Simulation summary

When gaseous RuH (name: ruthenium monohydride) is calculated with G0W0@ωB97X-D3(BJ)//ωB97X-D3(BJ) (remark: not checked against measurements), the E$_B$ of occupied level 1 (numbered from the HOMO, degenerate levels grouped) is 7.6 eV, the E$_B$ of occupied level 2 (numbered from the HOMO, degenerate levels grouped) is 7.9 eV, the E$_B$ of occupied level 3 (numbered from the HOMO, degenerate levels grouped) is 9.3 eV, the E$_B$ of occupied level 4 (numbered from the HOMO, degenerate levels grouped) is 10.0 eV, the E$_B$ of occupied level 5 (numbered from the HOMO, degenerate levels grouped) is 10.3 eV and the E$_B$ of occupied level 6 (numbered from the HOMO, degenerate levels grouped) is 11.3 eV. We ran G0W0@ωB97X-D3(BJ)//ωB97X-D3(BJ) on gaseous SbMe2 (name: dimethylantimony) (remark: not checked against measurements) and found that its E$_B$ of occupied level 1 (numbered from the HOMO, degenerate levels grouped) is 7.7 eV, its E$_B$ of occupied level 2 (numbered from the HOMO, degenerate levels grouped) is 9.1 eV, its E$_B$ of occupied level 3 (numbered from the HOMO, degenerate levels grouped) is 9.5 eV, its E$_B$ of occupied level 4 (numbered from the HOMO, degenerate levels grouped) is 10.7 eV, its E$_B$ of occupied level 5 (numbered from the HOMO, degenerate levels grouped) is 14.0 eV and its E$_B$ of occupied level 6 (numbered from the HOMO, degenerate levels grouped) is 14.5 eV.